formula	space group	system	functional	remark	electron band mass [m_e]
ordered Al0.5Ga0.5PTe2Se2	#1	-	TASK	-	0.71
CS2	#136	biaxially strained by +0.75% in the (001) plane	r2SCAN+D3(BJ)	doubtful	1.49
ordered Hf0.5Ti0.5S2	#12	-	BEEF-vdW	-	0.62
LaLuAl2O6	#123	pressurized to 3 GPa	vdW-DF2	-	0.67
InSiS3	#162	-	rev-vdW-DF2	-	0.19
Ga2Al2NP3	P3m1	-	r2SCAN	-	0.19
ordered C2Se0.5S2.5	#7	pressurized to 2 GPa	rVV10	-	0.82
ordered AlP0.25As0.25Sb0.5	#121	-	r2SCAN	-	0.32
Cs2ScAgCl6	#225	-	HSE06	-	0.57
Li2CuAsS4	I-42m	-	PBEsol	-	0.38
C2N2Te3	Pnma	at 1 GPa	r2SCAN+rVV10	-	0.58
Na2YBiO4	P2/m	-	r2SCAN	-	0.49